First-principles data

a missing C atom near the interface of SiO2 on the polar faces of 4H-SiC (0.6 Å from interface 2 toward the 4H-SiC bulk, C face (000-1) of 4H-SiC in contact with SiO2, Si-coordinated site, CN = 4) was studied in r2SCAN (remark: one site in one model; one charge is only metastable; the same calculation in HSE06 missed its lab check), where its thermodynamic transition level ε(-1/-2) relative to the 4H-SiC valence band maximum equals 2.77 eV.